First-principles data

We ran DFT-r2SCAN on Mn2FeSb2 (P3m1) and found that its density is 7.38 g/cm^3, its formation energy ΔEcp relative to the most competing phases is 148 meV atom⁻¹, its E_coh is 3.28 eV/atom and its DOS at EF is 0.54 per eV per atom.

When Sn2SmLi (Cmcm) is calculated with the learned potential PET-OMat (at r2SCAN's structures), the E_f (MLIP) is -0.548 eV/atom, the ML-potential energy difference with respect to the mixture or the alternative candidate is 55 meV atom⁻¹ and the residual pressure from a machine-learned potential at the DFT-optimized cell is 0.5 GPa.

We ran r2SCAN+U+rVV10 on Rb2NiMnCl6 (P4/mmm) and found that its density is 3.45 g/cm^3.

When antiperovskite PtCr3N is calculated with DFT-PBEsol, the density is 10.92 g/cm^3 and the DOS at EF is 1.01 per eV per atom.